compound & symmetry & method & result \\
\hline
K8OF3 & R-3m & r2SCAN+rVV10 & photon-energy span of the optically clear window above the lowest-lying plasmon mode 7.43 eV; spectral bandwidth of optical hyperbolicity 1.72 eV; C* (CIE L*C*h) 29; color coordinate L* 58; color coordinate a* 20; b* value 21 \\
beta-mercuric iodate & - & HSE06+D3 & calculated lowest direct bandgap 4.30 eV; mass per unit volume 6.40 g/cm^3 \\